{"formula": "monoclinic Zr4Ni2S", "sg": "No. 12", "xc": "DFT (r2SCAN)", "resistivity times mean free path along worst axis [×10⁻¹⁶ Ω m²]": 27.8}
{"formula": "orthorhombic BiSc6Se4", "sg": "No. 63", "xc": "DFT (r2SCAN)", "resistivity times mean free path along worst axis [×10⁻¹⁶ Ω m²]": 32.3}
{"formula": "rhombohedral Mg3Fe3O8", "sg": "No. 166", "xc": "r²SCAN+U", "resistivity times mean free path along worst axis [×10⁻¹⁶ Ω m²]": 91.4, "spin polarisation of current [%]": -100}
{"formula": "NpPtPH", "sg": "P3m1", "xc": "DFT (r2SCAN)", "resistivity times mean free path along worst axis [×10⁻¹⁶ Ω m²]": 28.5, "spin polarisation of current [%]": -14}